{"formula": "YHBr", "sg": "R-3m", "xc": "r²SCAN+rVV10", "calculated energy gap of a single layer in vacuum [eV]": 0.00}
{"formula": "WO3", "sg": "P21/m", "xc": "r²SCAN+D4", "calculated energy gap of a single layer in vacuum [eV]": 1.60}
{"formula": "Li(NH3)I", "sg": "Cmc21", "xc": "optB86b-vdW", "calculated energy gap of a single layer in vacuum [eV]": 3.68}